First-principles data

a-Si₃N₄ with 4.3 NH₂/nm² and 4.3 NH/nm², reaction [C11H19O2]* + Mo(CO)6 → [C11H19O2]Mo(CO)5* + CO at a full inhibitor layer of 2,2,6,6-tetramethyl-3,5-heptanedione (enol) (bound by Hthd + NH2* → C11H19O2* + NH3; 1.7 per nm²), supercell area 1.16 nm², p_gas = 10 Pa by transition-state theory on ωB97M-V//r2SCAN+rVV10 (remark: not checked against measurements; its edge-sharing tetrahedra may be unusually reactive; one patch of a glass that a learned potential made; the slab has a lower form; with estimated vibrations) -> log10 of the site-normalised net rate (s⁻¹) at 150 °C, parallel reactions not considered -18.8, log10 of the site-normalised net rate (s⁻¹) at 250 °C, parallel reactions not considered -15.2, log10 of the site-normalised net rate (s⁻¹) at 350 °C, parallel reactions not considered -12.8